hybrid DFT (HSE06) predicts that H$_{\mathrm{i}}$ diffusion in diamond cubic Si (Fd-3m) (path: the lowest for long-range travel, charge +1) (remark: the same calculation in r2SCAN missed its lab check) has a migration volume ΔV$_m$ = ∂E$_m$/∂P of -5.2 Å^3, a strain derivative of the migration barrier for biaxial strain in the (001) plane (tensile positive), minimum over orientations of 34 meV/%, a strain derivative of the migration barrier for biaxial strain in the (001) plane (tensile positive), maximum over orientations of 44 meV/%, a min. dE_m/dε over orientations (uniaxial stress ∥ [110], tensile ε > 0) of 3 meV/% and a maximum strain derivative of the migration barrier over orientations, uniaxial stress along [110] (tensile strain positive) of 28 meV/%. hybrid DFT (HSE06) predicts that As$_{\mathrm{i}}$ diffusion in InGaZnO$_4$ (P2/m) (with its cations ordered, path: the lowest for long-range travel along one line, charge +3) (remark: a rival form or path lies close; not checked against measurements) has a migration volume ΔV$_m$ = ∂E$_m$/∂P of 1.0 Å^3, a slope of migration energy vs. tensile biaxial strain in the (001) plane of -178 meV/% and a slope of the hopping barrier versus tensile strain for uniaxial loading along [100] of -78 meV/%. DFT (r2SCAN) gives migration of the Mo$_{\mathrm{Ru}}$–V$_{\mathrm{Ru}}$ pair in hcp Ru (path: the lowest for long-range travel) (remark: a rival form or path lies close; the same calculation in PBEsol missed its lab check) a migration volume ΔV$_m$ = ∂E$_m$/∂P of 2.9 Å^3, a slope of migration energy vs. tensile biaxial strain in the (001) plane of -79 meV/%, a min. dE_m/dε over orientations (uniaxial stress ∥ [100], tensile ε > 0) of -62 meV/% and a maximum strain derivative of the migration barrier over orientations, uniaxial stress along [100] (tensile strain positive) of 25 meV/%. DFT (PBEsol) predicts that migration of the In$_{\mathrm{Rh}}$–V$_{\mathrm{Rh}}$ pair in fcc Rh (path: the lowest for long-range travel) (remark: this method missed its lab check) has a migration volume ΔV$_m$ = ∂E$_m$/∂P of 2.8 Å^3, a strain derivative of the migration barrier for biaxial strain in the (111) plane (tensile positive), minimum over orientations of -94 meV/%, a strain derivative of the migration barrier for biaxial strain in the (111) plane (tensile positive), maximum over orientations of -56 meV/%, a min. dE_m/dε over orientations (uniaxial stress ∥ [100], tensile ε > 0) of -144 meV/% and a maximum strain derivative of the migration barrier over orientations, uniaxial stress along [100] (tensile strain positive) of 59 meV/%.